Crystal	Symmetry	Method	Absorption threshold for vertical transitions at α = 1 μm⁻¹ [eV]	Theoretical absorption onset energy minus bandgap [eV]	Absorption threshold for vertical transitions at α = 10 μm⁻¹ [eV]	Direct absorption coefficient at 589 nm [per μm]	Limiting efficiency of a 0.5-micrometre-thick solar cell based on the direct absorption spectrum [%]
hexagonal cesium lead fluorocarbonate	P6̄m2, hexagonal	r²SCAN shifted to the HSE06 gap	5.02	0.32	5.16	0.00	0.0
Na2GaAlSe4	I-4	r²SCAN+rVV10 shifted to the HSE06 gap	3.37	0.14	4.20	0.00	1.8
tetragonal TaAmNaKO₅	P4/nmm, tetragonal	r²SCAN shifted to the HSE06 gap	3.76	0.11	5.99	0.00	0.3
monoclinic CoNa₂GeO₄	Pc, monoclinic	r²SCAN+U shifted to the HSE06 gap	4.01	0.80	4.94	0.00	0.1
monoclinic MnTlRbBr₄	P2₁/m, monoclinic	r²SCAN+U+rVV10 shifted to the HSE06 gap	4.71	0.07	4.88	0.00	0.0
PtTiF6	C2/m	r²SCAN+rVV10 shifted to the HSE06 gap	3.32	0.20	3.66	0.00	2.2
hexagonal chromium(III) metaphosphate	P6̄c2, hexagonal	r²SCAN+U shifted to the HSE06 gap	5.56	0.05	5.60	0.00	0.0
monoclinic Ti₃Na₂Cl₈	C2/m, monoclinic	r²SCAN+U shifted to the HSE06 gap	2.90	0.30	6.11	0.00	3.8